Calculated properties

harmonic transition-state theory on rev-vdW-DF2 predicts that the reaction Co(tmeda)Cl₂* + SiI₃* → Co(tmeda)Cl* + SiClI₃* on Si-terminated CoSi₂(111) (tmeda: tetramethylethylenediamine) (remark: this method missed its lab check on barriers; close to its periodic image, so may depend on the cell's size; the path may rise further; the barrier may be far too high, as the path may not begin at the reactant's lowest pose; only an estimate, as no saddle converged) has a log10(kf/s⁻¹) at 200 °C, per site at unit coverages of -6.4, a log10(kf/s⁻¹) at 300 °C, per site at unit coverages of -3.1 and a log10(kf/s⁻¹) at 400 °C, per site at unit coverages of -0.7.